Calculated properties

4H-silicon carbide, (O_C–O_C) defect complex, 4H polytype, charge +1, spin 1/2, on the hexagonal site of C and the hexagonal site of C, about C1 symmetry, nucleus: C with 4 Si at 1.85 to 1.90 Å, 4.93 Å from the atom with the most spin by r2SCAN on HSE06 geometries (remark: this charge is never the stable one; in a test radical the isotropic part was over 25% off the all-electron value) → isotropic ¹³C hyperfine coupling a 21.2 MHz, axial ¹³C hyperfine coupling b (A∥ = a + 2b) 1.09 MHz